Simulation summary

formula, symmetry, theory, remark, ΔH_mix relative to GeO (Pca21) and SnO (Pca21) [meV per atom]
SnGeO2, Pc, LDA, doubtful: it includes the strain energy of another functional's geometry, -8.542
SnGe3O4, P1, HSE06, doubtful: it includes the strain energy of another functional's geometry, -8.082
ordered Sn0.75Ge0.25O, P1, r²SCAN+rVV10, -, -6.818